Simulation summary

Compound & Space group & System & Method & Remark & Result \\
\hline
tetragonal SrTiO3 & I4/mcm & Mo on Ti's site, net spin 0 μB at charge +2 and 1 μB at charge +1 & DFT-r2SCAN & depends on the cell's size; may include a distortion of the host itself; from an extrapolated curve; such values missed their lab check & reorganisation energy λ for q = +1, starting at the q = +2 equilibrium geometry 0.63 eV; Huang-Rhys parameter for charge state +1, from the relaxed geometry of charge state +2 11 \\
alpha-quartz SiO$_{2}$ & #154 & P–H defect pair (P$_{Si}$–H$_{i}$), overall spin moment 1 μB when the defect charge is +1, 0 μB when it is 0, metastable arrangement when it is +1 & DD-r2SCAN & one charge is never the lowest (negative U); such values missed their lab check & reorganisation energy λ for q = +1, starting at the q = 0 equilibrium geometry 3.19 eV; reorganisation energy λ for q = 0, starting at the q = +1 equilibrium geometry 3.93 eV \\
HfSiO$_{4}$ & #141 & Co substitutional on Hf, total spin moment of 5 μB in the 0 charge state and 4 μB in the -1 charge state & HISS & such values missed their lab check & reorganisation energy λ for q = 0, starting at the q = -1 equilibrium geometry 1.19 eV; Huang-Rhys parameter for charge state 0, from the relaxed geometry of charge state -1 31; effective vibrational energy ħΩ of the charge 0 state along the 0/-1 configuration coordinate 32 meV; reorganisation energy λ for q = -1, starting at the q = 0 equilibrium geometry 1.51 eV; Huang-Rhys parameter for charge state -1, from the relaxed geometry of charge state 0 37; effective vibrational energy ħΩ of the charge -1 state along the 0/-1 configuration coordinate 36 meV \\
monoclinic ZrO$_{2}$ & - & Pt substitutional on Zr, overall spin moment 1 μB when the defect charge is -1, 0 μB when it is -2, metastable arrangement when it is -1 & DFT-HSE06 & one charge is never the lowest (negative U); such values missed their lab check & reorganisation energy λ for q = -1, starting at the q = -2 equilibrium geometry 1.01 eV; Huang-Rhys parameter for charge state -1, from the relaxed geometry of charge state -2 31; effective vibrational energy ħΩ of the charge -1 state along the -1/-2 configuration coordinate 27 meV; reorganisation energy λ for q = -2, starting at the q = -1 equilibrium geometry 1.05 eV; Huang-Rhys parameter for charge state -2, from the relaxed geometry of charge state -1 31; effective vibrational energy ħΩ of the charge -2 state along the -1/-2 configuration coordinate 28 meV \\